HISS run on Ga dangling bond (backed by three N) with Si in place of the Ga near the interface of Al2O3 on Al0.25Ga0.75N(0001), 0.8 Å into the Al0.25Ga0.75N from interface 1, the Ga face, (0001), of Al0.25Ga0.75N against Al2O3 (remark: one site in one model; the same calculation in HSE06 missed its lab check) finished: ε(+1/0) − E_VBM, Al0.25Ga0.75N = 3.25 eV
HSE06 ΔSCF on r2SCAN geometries run on amorphous In-Ga oxide (In:Ga = 2:1), Ga atom (neighbours O at 1.87, 1.89, 1.95 and 1.98 Å; H at 1.93 Å; nearest metal In at 3.03 Å; 1.93 Å from the defect) at an O vacancy holding one H (charge -1; as H on metal; the missing O was bonded to 3 In and 1 Ga; nearest metals In at 1.7 Å, Ga at 2.2 Å, In at 2.2 Å, Ga at 2.5 Å and Ga at 3.5 Å) (remark: not checked against measurements; a learned potential made the glass; metals trap two of the electrons, and in HSE06 such forms are almost never as stable as charge +1; without the cell's charged background, about 0.2 eV higher per unit of positive charge) finished: Ga 2p BE shift vs. mean Ga BE of the defect-free film = 0.20 eV
r2SCAN+rVV10 run on pseudomorphic Ni on Cu(100), 2 monolayers finished: electronic work function (EWF) = 5.03 eV, shortest distance between the first layer and substrate Cu atoms = 2.50 Å, net atomic charge from Bader analysis, per first-layer atom = -0.01 e, layer-resolved Hirshfeld spin moment per atom of the top layer, absolute value = 0.82 μ_B, top-layer εd relative to EF = -1.70 eV
r2SCAN+rVV10 run on tetragonal P42/nmc Hf0.5Zr0.5O2 with Mn substituting 9.38% of the cation sites and charge-compensating vacancies on 4.69% of the O sites, stress-free, one quasi-random Zr15Hf14Mn3O61 cell (remark: the tetragonal cell is distorted, and is tetragonal only on average) finished: CN_eff(Mn) = 5.5, mean bond length at Mn sites = 2.202 Å, CN_eff(Hf) = 6.7, mean bond length at Hf sites = 2.130 Å, CN_eff(Zr) = 6.8, mean bond length at Zr sites = 2.153 Å